Q: What does HSE06 ΔSCF on r²SCAN+rVV10 geometries give for a Cl atom (in Cl2Si; bonded to Si; one of 2 alike) of the adsorbed product of the step O-H* + O-SiCl3* → (O)2SiCl2* + HCl (earlier: SiCl4 binds at O-H and loses Cl as HCl) on amorphous InGaZnO₄ surface with OH at an areal density of 6.9 nm⁻² (surface concentration Γ = 0.86 nm⁻²) (remark: its lab check passed, but had no case like this; one small patch, and a learned potential made the glass; the surface is metastable, as it has a lower form; the product may have lower forms)?
A: The Cl 2p3/2 core ionization energy (relative to the vacuum level of the surface with no adsorbate, calibrated using one experimental peak) is 204.89 eV.

Task: estimate the r²SCAN result for Y on Al's site next to interstitial H in wurtzite AlN (P63mc) (charge +1, Cs symmetry, local vibrational mode: the 4th highest of 4, mostly of atoms other than the defect's H, in a phonon gap) (remark: its lab check passed, but had no case like this).
Answer: mode frequency (harmonic) 602 1/cm, wavenumber ν̃ in the harmonic approximation for ²H on the defect's H site 593 1/cm and harmonic frequency ω with nitrogen-15 substituted for one nitrogen-14 atom at a distance of 1.02 Å from the defect's hydrogen 593 1/cm

Task: estimate the TASK result for missing O atom near the interface of amorphous La₂O₃ with amorphous SiO₂ (distance to interface 1 = 4.4 Å, in a-SiO₂, Si coordination number 2) (remark: one site in one model; includes a wider rearrangement of the stack; not converged with the cell's size; an unsure charge correction; the same calculation in HSE06 missed its lab check).
Answer: E(+2/+1) − EV, with EV of amorphous La₂O₃ 1.49 eV and E(+1/0) − EV, with EV of amorphous La₂O₃ 1.62 eV

Task: estimate the r²SCAN ΔSCF on r²SCAN+rVV10 geometries result for a surface O atom (bonded to 2 Hf, and to Ti of the adsorbate; 0.8 Å below the adsorbate-free surface's top heavy atom; one of 2 alike) beside the adsorbed product of the step O-H* + Ti(OiPr)4 → O-Ti(OiPr)3* + iPrOH on (001)-oriented monoclinic HfO₂ after surface hydroxylation (7.6 × 10¹⁴ OH/cm² in bridging sites) (surface concentration Γ = 0.95 nm⁻²) (remark: its lab check passed, but had no case like this; the product may have lower forms).
Answer: O 1s core ionization energy (relative to the vacuum level of the surface with no adsorbate, calibrated using one experimental peak) 534.81 eV, ΔBE(O 1s) vs. the substrate peak -0.49 eV, initial-state part of BE(O 1s) − BE(substrate O 1s) -0.43 eV and O 1s core-level shift from the substrate line (final-state part only) -0.06 eV

Q: What does r²SCAN give for an O atom (bonded to 2 In and 2 Zn; 3.30 Å from the defect) at an O vacancy holding two H (charge +2; as one H on metal and a hydroxyl; the missing O was bonded to 2 In and 2 Zn; nearest metals Zn at 1.8 Å, In at 2.4 Å, In at 2.4 Å, Zn at 2.8 Å and Zn at 3.6 Å) in amorphous InZnO_x (In/Zn = 1/5) (remark: not checked against measurements; a learned potential made the glass; without the cell's charged background, about 0.2 eV higher per unit of positive charge; with the core hole its sign may differ)?
A: The O 1s binding energy shift in the initial-state approximation, relative to the O mean in the pristine film is 0.24 eV and the O 1s binding energy shift without final-state effects, relative to the same atom in the absence of the defect is 0.08 eV.

Q: What does r²SCAN give for ruthenium at the magnesium position in Zn₃MgSe₄ (P-43m) (atomically ordered alloy)?
A: The dNN(Ru–Se) at q = +2 is 2.39 Å, the Δr(Ru) from the lattice site, q = +2 is 0.02 Å, the dNN(Ru–Se) at q = +1 is 2.41 Å, the Δr(Ru) from the lattice site, q = +1 is 0.12 Å, the dNN(Ru–Se) at q = -1 is 2.54 Å and the Δr(Ru) from the lattice site, q = -1 is 0.01 Å.

Task: estimate the r²SCAN-D4//ωB97X-D3(BJ) result for the vapor-phase conversion of TiH₂Br₂ and SiH₄ into TiH₃Br and SiH₃Br by exchange of ligands (remark: not checked against measurements).
Answer: enthalpy of reaction at 298 K 133.9 kJ mol⁻¹

Task: estimate the rev-vdW-DF2//r²SCAN+rVV10 result for pyridine adsorbed on bare Si(111), with adatoms and rest atoms (2×2) (not dissociated, surface concentration 0.65E14 cm-2) (remark: the same calculation in r2SCAN+rVV10 missed its lab check).
Answer: adsorption energy E_ads (negative = exothermic) -1.31 eV